DFT results

According to PET-OMat-S (machine-learned potential), In2AgSb [Amm2] has a bulk modulus of 39 GPa.